At the HSE06//r²SCAN+rVV10 level, the removal of one surface atom as H2O(g) on reconstructed NH2-bearing α-cristobalite SiO2(101) carrying 3.7 adsorbed HF per nm² (simulation cell with a 1.63 nm² cross-section parallel to the surface) (remark: not checked against measurements; an upper bound; the surface is metastable, as it has a lower form) shows a ΔE_removal at the most favorable site found, with any ligands drawn from the surface of 1.48 eV.
At the r²SCAN+rVV10 level, the removal of one surface atom as GeF(g) on partially F-substituted Ge(100)-(2×1):H (one H per dimer atom, 4.7 H nm⁻² exchanged for F) (simulation cell with a 1.28 nm² cross-section parallel to the surface) (remark: not checked against measurements; an upper bound) shows a ΔE_removal at the most favorable site found, with any ligands drawn from the surface of 4.45 eV.
According to RPBE//r²SCAN+rVV10, the removal of one surface atom as NH3(g) on GaN(10-10):F,H (one F per top Ga, one H per top N) + 6.1 HF nm⁻² (simulation cell with a 0.99 nm² cross-section parallel to the surface) (remark: not checked against measurements; a rebuilt layer, which a real surface needn't reach; an upper bound) has a ΔE_removal at the most favorable site found, with any ligands drawn from the surface of 0.67 eV.
At the rev-vdW-DF2//r²SCAN+rVV10 level, the removal of one surface atom as Ir(g) on O-covered Ir(100) at a coverage of 20.4 O atoms/nm², starting from the clean surface (simulation cell with a 1.18 nm² cross-section parallel to the surface) (remark: not checked against measurements; a rebuilt layer, which a real surface needn't reach; an upper bound; r2SCAN+rVV10's magnetism here may be an artefact; this coverage is unstable against its neighbours, or a lower structure was missed) shows a ΔE_removal at the most favorable site found, with any ligands drawn from the surface of 7.57 eV.